Formula & Space group & System & Functional & Remark & Result & observed \\
\hline
Al2Se5 & C2/m & -3% uniaxial strain along [010] & optB88-vdW & - & theoretical smallest direct gap 1.639 eV & - \\
KHO & Cmc2$_1$ & - & HSE06+BSE & - & binding energy of the lowest direct exciton 1.024 eV; energy of the lowest bright exciton 4.871 eV; refractive index at 589 nm with excitons 1.674 & KHO (orthorhombic): refractive index = 1.497 (at 589 nm, greatest principal value) \\
sodium aluminium hydride & Cmcm & - & RPA@r²SCAN & - & formation energy -0.23 eV/atom & NaAlH4 (I41/a): formation enthalpy = -115.5 kJ/mol (298 K) \\
ScGaAl2N4 & Pmm2 & +2% biaxial strain in the (001) plane & GGA-PBEsol & - & static dielectric constant 10.6 & - \\
ZnGa$_2$STe$_2$Se & P1 & +1.6% (100) biaxial strain, out-of-plane dimension fixed & HSE & - & theoretical smallest direct gap 1.794 eV & - \\
In$_2$P$_2$S$_2$Te$_3$Se$_3$ & P1 & - & r²SCAN & - & volume 31.0 Å³/atom & - \\
SiGeO4 & P1 & +1% biaxial strain in the (100) plane & GGA-PBEsol & - & energy relative to the unstrained cell 0.616 meV/atom; mean in-plane stress, positive in tension 0.732 GPa & - \\
D022 NbGa$_3$ & - & uniaxial ε_[001] = +1.6%, ε$_⊥$ = 0 & HSEsol & without LO-TO splitting & highest zone-center phonon 257 cm-1 & - \\
Sr$_2$MgAlIn$_2$ & Cm & - & AM05 & - & formation energy -0.38 eV/atom & - \\
KGaSSe & C2/m & - & evGW0@PBEsol & - & theoretical smallest direct gap 2.611 eV & - \\
V$_5$Mo$_2$ & R$\bar{3}$m & - & r²SCAN & - & lowest optical phonon at the zone centre (negative if imaginary) 169.7 cm⁻¹ & - \\
BaSrPtCl & P2$_1$/m & - & HSE & - & bulk modulus 32 GPa & - \\
Mg$_3$HgS$_2$Te$_2$ & P3m1 & - & HSE & - & electron effective mass 0.18 m_e & - \\
wolframite-type scandium orthotantalate & P2/c & biaxial ε$_∥$ = -0.75%, (010) plane & HSE & - & theoretical band gap 5.86 eV & - \\
PtCu$_2$Sn$_2$ & P$\bar{6}$m2 & - & GGA-PBEsol & - & lowest optical phonon at the zone centre (negative if imaginary) 30.81 cm⁻¹ & - \\
Ti$_3$Pt$_2$NiGa$_3$ & P$\bar{6}$2m & - & r²SCAN-L & - & density of states within about 0.2 eV of the Fermi level 0.604 states/eV per atom & - \\